Calculations on Sn3GeO4 (Cm, #8) with LDA (remark: doubtful: the cell's symmetry or starting geometry may have kept it from a lower structure) yield a hole mass (harmonic mean over directions) of 0.870 m_e.

Calculations on WMoS4 (P-6m2) (-1% uniaxial strain along [11-20]) with PBE+D3(BJ) yield a hole mass (harmonic mean over directions) of 0.697 m_e, an energy relative to the unstrained cell of 1.361 meV/atom and a uniaxial stress, positive in tension of -2.395 GPa.